formula & space group & system & functional & remark & result \\
\hline
ScInMnSe₃ & Cmcm, No. 63 & - & HSE06 hybrid DFT & not the ground state & density of states within about 0.4 eV of the Fermi level 0.044 states/eV per atom; spin polarisation near the Fermi level -68.66 %; largest spin moment on one atom 4.312 μB \\
ZrTa₅Nb₄ & P4/mmm, No. 123 & - & DFT (PBEsol) & without LO-TO splitting & highest zone-center phonon 199 cm-1 \\
ordered Mg₀.₂Cd₀.₈Se₀.₂Te₀.₈ & Cm, No. 8 & (010) surface, 4.5 Å thin film & HSE06 hybrid DFT & - & calculated smallest direct gap 2.898 eV \\
CdAl₄Sb₄S & R3m, No. 160 & (11-20) surface, 4.3 Å thin film & DFT (PBEsol) & - & surface energy 0.5 J/m2 \\
NbW & Amm2, No. 38 & (010) surface, 11.2 Å thin film & r2SCAN meta-GGA & doubtful & density of states within about 0.2 eV of the Fermi level 0.929 states/eV per atom \\
Li2CrCl4 & C2/c & Cd substituting for Li (6-fold site), 1 in 8 & DFT-LDA & not the ground state & net spin moment of the cell 17 μB; largest spin moment on one atom 3.941 μB \\
Sn₃TeSe₃ & P2₁/m, No. 11 & (001) surface, 11.6 Å thin film & r2SCAN meta-GGA & - & surface energy 0.2 J/m2 \\
Ti₂Pt₃Zn & C2/m, No. 12 & (100) surface, 12.3 Å thin film & HSE06 hybrid DFT & doubtful: it includes the strain energy of another functional's geometry & surface energy 1.9 J/m2 \\
Cs₂MgSn & Cmcm, No. 63 & - & BEEF-vdW & - & elastic Debye temperature 102.3 K \\
TiCoSi & P31m & Re substituting for Si (next to 6 Co and 3 Ti), 1 in 9 & DFT (PBEsol) & - & density of states within about 0.4 eV of the Fermi level 0.816 states/eV per atom \\
MgZr₃N & Cmcm, No. 63 & neutral vacant Zr site (Va(Zr)) (15-fold site), 30-atom host supercell, chemical potentials taken from the elemental phases & PET-OMat-S (machine-learned potential) & - & formation energy 2.9 eV \\
La₃Zn₂Al & P4/mmm, No. 123 & (110) surface, 10.4 Å thin film & HISS+SOC & - & density of states within about 0.2 eV of the Fermi level 0.723 states/eV per atom \\